Simulation summary

We ran AM05 on orthorhombic NbSi2 (niobium silicide) [Cmcm, #63] and found that its DOS within ~0.2 eV of EF is 0.425 states/eV per atom.

We ran PET-OMat-S (machine-learned potential) on monoclinic Pd-Sn compound Pd5Sn [C2/m, #12] (-3% isotropic strain within the (010) plane) and found that its strain energy is 16.34 meV atom⁻¹ and its ⟨σ∥⟩ (tension positive) is -6.005 GPa.

We ran HSE06 hybrid DFT on cubic Mg-Sc-Cu compound MgScCu2 [Fm-3m, #225] and found that its DOS within ~0.2 eV of EF is 0.560 states/eV per atom, its mean Fermi velocity ⟨vF⟩ is 6.144 10⁵ m/s, its GH is 35.89 GPa, its isotropic Young's modulus in the Voigt–Reuss–Hill (VRH) scheme is 93.48 GPa, its elastic stiffness coefficient c11 is 111.0 GPa and its elastic stiffness coefficient c12 is 62.73 GPa.

When tetragonal La-Y-Sn compound LaY2Sn [P4mm, #99] is calculated with r2SCAN meta-GGA, the lowest ω_opt(Γ) (< 0 if imaginary) is 82.36 cm^-1.